Calculated properties

## monoclinic zirconium oxide, Mg at the Zr position paired with Mg at the Zr position
DFT-r2SCAN results
metastable (3-/2-) charge transition level above the VBM: 1.29 eV
metastable (4-/3-) charge transition level above the VBM: 1.01 eV